Simulation summary

Crystal & Symmetry & Method & Energy of formation [eV per atom] \\
\hline
Ni$_2$V & Cmcm & r2SCAN meta-GGA & -0.18 \\
LiCrAsO & Pmma & r2SCAN meta-GGA & -1.24 \\
KMnSe$_3$Y & Cmcm & r²SCAN+rVV10 & -1.66 \\
Cl$_5$Rb$_7$Te & Cmcm & r²SCAN+rVV10 & -2.00 \\
FeInMgO$_4$ & Imma & r²SCAN+U & -2.13 \\
BaAu4In2 & I4/mcm & r2SCAN meta-GGA & -0.49 \\
InPd$_7$Se$_2$ & I4/mmm & r2SCAN meta-GGA & -0.31 \\
Cs2CaPu3O12 & P-1 & r²SCAN+U & -2.53 \\
La$_2$O$_6$RhSr & P2$_1$/c & r2SCAN meta-GGA & -2.71 \\
Br$_2$ClLu & C2/m & r²SCAN+rVV10 & -2.24 \\
AlHf$_2$In & P4/mmm & r2SCAN meta-GGA & -0.30 \\
Ga$_3$Mg$_2$Mn & Cmcm & r2SCAN meta-GGA & -0.20 \\
Au$_3$Sc & I4/mmm & r2SCAN meta-GGA & -0.64 \\
BaSn$_2$Zn$_2$ & I4/mmm & r2SCAN meta-GGA & -0.44 \\
K2MnNp2Se6 & C2/m & r²SCAN+rVV10 & -1.47 \\
AgCl$_5$RbSc & C2/c & r²SCAN+rVV10 & -2.00 \\
CoNi$_6$Pt$_5$ & Immm & r2SCAN meta-GGA & -0.10 \\
AcFeSbO6 & P-31c & r²SCAN+U & -2.23 \\
C$_{12}$H$_{12}$CuN$_4$O$_4$ & C2/c & r²SCAN+rVV10 & -0.30 \\
Bi3Ga5O12 & Ia-3d & r2SCAN meta-GGA & -1.78 \\
CoGeMnTi & F$\bar{4}$3m & r2SCAN meta-GGA & -0.33 \\
AgAuPd$_6$ & P4/mmm & r2SCAN meta-GGA & -0.04 \\
Ca2AgMnCl8 & P2/m & r²SCAN+U+rVV10 & -1.85 \\
Ca$_5$N$_6$Ti$_2$ & P$\bar{1}$ & r2SCAN meta-GGA & -1.43 \\